DFT results

formula; space group; system; theory; conduction-band effective mass [m_0]; experiment
TaSbO5; Cc; -; r²SCAN, without spin-orbit coupling, over all directions; 0.71; -
barium magnesium cadmium arsenide Ba3Mg2Cd4As6; I4/mmm; carriers: both; HSE06 with spin-orbit coupling where it matters, over all directions; 0.31; -
ordered Sn0.5Ge0.5Te; R3m; -; HSE06 with spin-orbit coupling where it matters, over all directions; 0.18; -
lead lanthanum tin sulfide PbLa4SnS8; I-4; carriers: electrons; HSE06 with spin-orbit coupling where it matters; 0.56; -
indium phosphide InP; -; -; HSE06 with spin-orbit coupling where it matters, over all directions; 0.10; electron mass = 0.078 m_e (Γ valley)
Be5Ga2N2S5; R3m; -; HSE06 with spin-orbit coupling where it matters, over all directions; 0.40; -
CuAu-ordered GaAlAs2; P-4m2; -; HSE06 with spin-orbit coupling where it matters, over all directions; 0.17; -
Ag2ZnSiO4; Pc; -; r²SCAN, without spin-orbit coupling, over all directions; 0.36; -
BaCa2MgCd5AsP5; Cm; -; r²SCAN, over all directions; 0.18; -
magnesium indium sulfide MgIn2S4; R-3m; -; HSE06 with spin-orbit coupling where it matters, over all directions; 0.35; -
calcium lead selenide CaPbSe2; P4/mmm; -; HSE06 with spin-orbit coupling where it matters; 0.07; -
orthorhombic BiSbSe3; Pnma; -; r²SCAN+rVV10, without spin-orbit coupling, over all directions; 0.43; -
bismuth oxide Bi2O3; Fd-3m; -; HSE06 with spin-orbit coupling where it matters, over all directions; 0.61; -
BeGaNS; P3m1; -; HSE06 with spin-orbit coupling where it matters, over all directions; 0.39; -
Tl2PbTeCl2; I4/mmm; -; HSE06 with spin-orbit coupling where it matters; 0.13; -
beryllium nickel oxide Be2Ni3O8; R-3m; -; r²SCAN+U+rVV10, without spin-orbit coupling, over all directions; 1.06; -
lithium bismuth selenide LiBiSe2; P3m1; -; HSE06 with spin-orbit coupling where it matters, over all directions; 0.41; -
beryllium zinc carbide BeZnC; F-43m; -; HSE06 with spin-orbit coupling where it matters, over all directions; 0.34; -
3R beta-In2Se3; -; -; HSE06 with spin-orbit coupling where it matters, over all directions; 0.36; In2Se3 (phase not stated): electron mass = 0.24 m_e
AgAlTeS; Cc; -; r²SCAN+rVV10, without spin-orbit coupling, over all directions; 0.19; -
Ge2SeCl2; R3m; -; HSE06 with spin-orbit coupling where it matters, over all directions; 0.41; -
Sr3PbSeS3; Pm-3m; carriers: electrons; HSE06 with spin-orbit coupling where it matters, over all directions; 0.14; -
Mg3Se2S; P63/mmc; -; HSE06 with spin-orbit coupling where it matters, over all directions; 0.43; -
LiAg2PO4; Pmn21; -; r²SCAN, without spin-orbit coupling, over all directions; 0.50; -